formula & symmetry & method & result \\
\hline
BaAg2Al & R-3m & DFT (r2SCAN) & volume-normalised absorption cross-section of a small spherical particle in water over 400–700 nm 40 μm²/μm³; volume-normalised absorption cross-section of a small spherical particle in water over 700–1350 nm 5.3 μm²/μm³ \\
As4 Co6 Mg1 & P-6m2 & DFT (r2SCAN) & magnetic moment 0.00 μB per atom \\
Ni2 Sc1 Zr3 & Pmc21 & DFT (r2SCAN) & Zr–Ni nearest-neighbor distance 2.54 angstrom; Sc–Ni nearest-neighbor distance 2.70 angstrom \\
Ta3Ag & Cmmm & DFT (r2SCAN) & volume per atom 17.8 Å3/atom \\
Co1 K1 Na2 O4 & I-42m & r²SCAN+U & n-type DOS effective mass 13 m_e; effective density of states for electrons at T = 300 K 1.1e+21 cm⁻³; energy offset of the next same-spin conduction band 0.00 eV; hole mass 13 m_e; m*_DOS,h 21 m_e; effective valence band density of states (300 K) 2.3e+21 cm⁻³ \\
RuSbP & Pmn21 & DFT (r2SCAN) & energy separation between the two highest valence bands 0.69 eV \\
C12H14N2O4SZn & P-1 & r²SCAN+rVV10 & conduction-band effective mass 4.50 m_e \\
Mg6 Sc2 Zr1 & P6/mmm & DFT (r2SCAN) & modulus of the magnesium nuclear quadrupole coupling e²Qq/h 5.38 MHz; position of the highest-frequency peak in the magnesium NQR spectrum 1.58 MHz; electric field gradient V_zz at Zr -4.41 ×10²¹ V/m²; Zr quadrupolar asymmetry parameter η_Q 0.00; modulus of the zirconium nuclear quadrupole coupling e²Qq/h 18.7 MHz; position of the highest-frequency peak in the zirconium NQR spectrum 5.62 MHz \\